First-principles data

Crystal; Space group; System; Method; Remark; Result
ferroelectric orthorhombic hafnium oxide; -; Ta_Hf, global-minimum configuration found for each charge state; DD-r2SCAN; not checked against measurements; "(+/0) defect level above the top of the valence band 5.05 eV; dε(+1/0)/dP, referenced to the VBM 12 meV/GPa; d(EC − ET)/dp, +1/0 level -1 meV/GPa"
cubic Cu (copper); #225; sheared along [110] on (001), cell otherwise free to relax; DFT-r2SCAN; -; "shear force per unit deformed area at 1.4% shear strain 1.28 GPa; shear force per unit deformed area at 3.5% shear strain 3.13 GPa; shear force per unit deformed area at 7% shear strain 5.86 GPa; shear force per unit deformed area at 10.5% shear strain 7.94 GPa; shear force per unit deformed area at 14% shear strain 9.27 GPa"
amorphous In-Ga-Zn oxide (In:Ga:Zn = 1:3:2); -; "Zn atom (neighbours O at 1.92, 1.95, 1.98 and 1.99 Å; nearest metal Ga at 2.86 Å; 4.09 Å from the defect) at an O vacancy holding one H (charge 0; as H on metal; the missing O was bonded to 3 Ga; nearest metals Ga at 1.7 Å, Ga at 2.0 Å, Ga at 2.1 Å, Ga at 3.4 Å and Ga at 3.6 Å)"; LAK on r2SCAN geometries; "not checked against measurements; a learned potential made the glass; the isotropic part lacks core polarization; this form is never the stable one in HSE06"; "⁶⁷Zn Fermi contact coupling constant 13.7 MHz; smallest-magnitude principal value of the ⁶⁷Zn hyperfine tensor 12.9 MHz; ⁶⁷Zn HFC tensor principal value of intermediate magnitude 13.1 MHz; ⁶⁷Zn HFC tensor principal value of greatest magnitude 15.0 MHz"
the reaction CH3CH(CH3)OH* → CH3CH(CH2)OH* + H* on Rh(111) precovered with 9.9 CO per nm²; -; 1.01 nm² cell; rev-vdW-DF2; this method missed its lab check on clean surfaces' barriers; "activation barrier relative to the adsorbed reactant 0.78 eV; transition-state destabilization relative to the clean surface, both energies referenced to the gas (positive = less stable) 0.20 eV"
reaction Pt(CH3)2(cod)* → Pt(CH3)(cod)* + CH3* on Si-terminated PtSi(011) (axes b < a < c); -; cod: 1,5-cyclooctadiene; rev-vdW-DF2; "it probably has a faster way to split; DFT didn't follow the whole path"; "platinum-carbon distance in the activated complex (bond being broken) 2.29 Å; imaginary frequency of the transition state (magnitude, rigid slab) 56 cm^-1; net Bader charge of the adsorbate at the transition state -1.06 e; ZPE correction to the forward barrier -0.01 eV"
Ru(tmm)(CO) adsorbed on Ru(10-11); -; tmm: trimethylenemethane; rev-vdW-DF2; -; "net Bader charge of the adsorbate -0.76 e; work function change upon adsorption at one adsorbate per 0.93 nm² -0.43 eV; top harmonic vibrational frequency of the adsorbed species 3024 cm^-1"
molecular N₂ at an interstitial site in a-InGaZnO₄ with a reduced density of 4.75 g/cm³; -; EF = E_CBM, with respect to N₂(g), site bordering a void, geometry at charge 0: N₂ molecule, both N atoms without metal bonds; DD-PBE0; "a learned potential made the glass; not checked against measurements; without dispersion; one site in one model"; defect formation energy E^f[X^q] for q = 0 -0.02 eV
Si(110) surface with all other sites capped by H; -; loss peak (mostly the symmetric Ge-H stretch of GeH3 bonded to Ge) in the infrared difference spectrum (after less before, reacting groups only, field normal to the surface, 20 cm-1 line width) of the step GeH3* → GeH* + H2(g) (at two bonded surface atoms (Ge-GeH3 and Ge-H)), 1.3 nm² surface cell; r2SCAN+rVV10; the product may have lower forms; harmonic normal-mode frequency 2114 cm^-1
a-SiO₂ (1 OH per 6 Si, Si₃₆O₇₅H₆ supercell); -; reaction Si-OH + H2O → Si-OH + H2O of one molecule with one Si-OH bond, at a 1.61 Å scissile bond chosen as representative, where the attacked silicon has 4 O ligands and the leaving oxygen binds 1 H and 1 Si at 127° to the bond; r2SCAN+rVV10; "the glass is a bond-switching model; an exchange, so it measures only a rearrangement of the glass"; zero-point energy correction to the energy of reaction (from the gas-phase molecule and the empty glass, with the by-product released as free gas) 0.00 eV
Si-Si bond cleavage in SiHF₂-SiH₃ (a cluster model of silicon) by HF₂⁻ in aqueous solution; -; explicit solvation by 3 further H2O, 1 mol dm⁻³ etchant, by an associative mechanism; DLPNO-CCSD(T)/CBS//B3LYP-D4 plus ωB97M-V/SMD solvation; this method missed its lab check; "Gibbs free energy of the reactant complex relative to the separated reactants at 25 °C 18.5 kJ mol⁻¹; Gibbs free energy change at 25 °C from the separated reactants to transition state 1 (Si-F bond-forming step) 19.0 kJ mol⁻¹; ΔG of the first intermediate (adduct) vs. separated reactants at 25 °C -1.7 kJ mol⁻¹; G_rel of the second TS (H transfer and Si–F bond formation, 25 °C, zero at the isolated reactants) 41.3 kJ mol⁻¹; Gibbs free energy of the second intermediate (adduct) relative to the separated reactants at 25 °C 40.1 kJ mol⁻¹; Gibbs energy of the third transition state relative to the separated reactants (Si-Si breaks, 25 °C) 70.3 kJ/mol"
m-zirconia; -; Re_Zr, spin magnetic moments of 1 and 2 μB in charge states +2 and +1, respectively; DD-r2SCAN; such values missed their lab check; PL band width W(0 K) for electron capture by the +2 state 0.57 eV
amorphous SiOCN with 11% H (modelled as Si40O40N18C10H14); -; reaction Si-N + NH3 → Si-NH2 + H-N of one molecule with one Si-N bond, at one 1.77 Å bond picked as typical, with the attacked Si bonded to 1 O and 3 N, and the leaving N to 3 Si at angles of 119° and 122° to the bond; rev-vdW-DF2 on r2SCAN+rVV10 geometries; "not checked against measurements; the glass is a bond-switching model"; reactant complex energy with respect to the isolated molecule and the empty glass -0.45 eV
polar o-ZrO₂ co-doped on the cation sublattice with Ga (6.25%) and Nb (6.25%); -; zero pressure, one Zr₂₈Ga₂Nb₂O₆₄ SQS; r2SCAN+rVV10; -; "mass density 6.031 g/cc; effective phonon frequency of the polar modes 297 cm^-1"
cubic Pt (platinum); #225; unsupported (110) film with a thickness of 1.8 nm, made, 13 atomic layers thick, [001] transport direction, T = 300 K; DFT-PBEsol; not checked against measurements; "ballistic conductance per unit width for a Fermi level shift of -0.2 eV 37.9 G₀/nm; ballistic conductance per unit width for a Fermi level shift of -0.1 eV 41.9 G₀/nm; ballistic conductance per unit width for a Fermi level shift of +0.1 eV 33.5 G₀/nm; ballistic conductance per unit width for a Fermi level shift of +0.2 eV 27.6 G₀/nm"
orthorhombic hafnium nickel germanide Hf₃Ni₄Ge₄; #71; r2SCAN-optimized geometry with lattice parameters a < b < c; r2SCAN + Boltzmann transport with a constant mean free path; "this method missed its lab check; so anisotropic that a polycrystal's value can lie far from the mean"; "initial slope dρ_H/dB of the ordinary Hall resistivity for B ∥ a at 295 K (negative if electron-like) 7.11 ×10⁻¹⁰ m³/C; weak-field ordinary Hall coefficient at 295 K with the magnetic field along the b axis -12.9 ×10⁻¹⁰ m³/C; ordinary Hall coefficient R0 in the low-field limit (T = 295 K, H ∥ c, negative for electrons) 30.6 ×10⁻¹⁰ m³/C; 295 K ordinary Hall coeff. (low field, avg. over directions, − for electrons, + for holes) 8.26 ×10⁻¹⁰ m³/C"
H interstitial in amorphous In-Ga-O (In:Ga = 1:5); -; realization no. 4 of the 180-atom cell; HSE06 (relaxed in HSE06) + transition-state theory with r2SCAN prefactors; "a learned potential made the glass; the activation energy is too high, to judge by measurements"; "log10 of the defect diffusion coefficient in cm²/s for charge state +1 at 100 °C -18.8; log10 of the defect diffusion coefficient in cm²/s for charge state +1 at 200 °C -15.0; log10 of the defect diffusion coefficient in cm²/s for charge state +1 at 300 °C -12.6; log10 of the defect diffusion coefficient in cm²/s for charge state +1 at 400 °C -10.9"